First-principles data

| formula | symmetry | case | method | remark | result |
|---|---|---|---|---|---|
| Hf2Pt2S3Se5 | #8 | two-dimensional crystal, thickness of 2 layers | LDA | doubtful | electron affinity 5.18 eV |
| Ti4IrCu | #123 | (110) face, d_slab = 8.5 Å | HSE06 | - | calculated band gap 0.00 eV |